DFT results

| Compound | Functional | E − E$_{start}$ [eV] |
|---|---|---|
| Si: the Si(001) surface with 1 P and 1 H added, and 3 Si removed, structure 102b30 | PBEsol | -2.55 |